| Formula | Symmetry | System | Theory | Remark | Result |
|---|---|---|---|---|---|
| K2MgZrS4 | P2/m | - | PBEsol | doubtful | mean electronic relative permittivity 5.925; long-wavelength refractive index (mean over directions) 2.434 |
| Al₇P₂As₅ | Cm, No. 8 | Va_As⁰ defect (site 3 of 5), 42-atom supercell | HSE06 | - | calculated widest gap near the Fermi level 0.707 eV; calculated gap between filled and empty levels 0.588 eV; net spin moment of the cell 1 μB; largest spin moment on one atom 0.069 μB |
| GdB2 | P6/mmm | - | HSE06 | - | calculated band gap 0.00 eV |
| ordered In₀.₆Al₀.₄P₀.₈As₀.₂(100) surface | Imm2, No. 44 | 8.1 Å slab | HSE12 | - | calculated band gap 2.16 eV |
| CaCu₂As₂ | P-3m1, No. 164 | - | PET-OMAD-S (machine-learned potential) | doubtful: the cell is unstable against strain in DFT | elastic constant C44 33.30 GPa; Poisson's ratio (Hill average) 0.344; longitudinal speed of sound in a polycrystal 4.312 km/s; transverse speed of sound in a polycrystal 2.102 km/s; elastic Debye temperature 265.4 K |
| Ca₄AuZn | P4/mmm, No. 123 | - | PBEsol | without LO-TO splitting | top optical phonon 187 cm⁻¹ |
| GeHfO₃(11-20) surface | R3m, No. 160 | 11.5 Å slab | rev-vdW-DF2 | doubtful: it includes the strain energy of another functional's geometry | surface energy 1.03 J/m² |
| ZrTiSe4 | P2/m | Ce substituting for Zr, 1 in 4 | r²SCAN+D3(BJ) | - | density of states within about 0.4 eV of the Fermi level 0.233 states/eV per atom |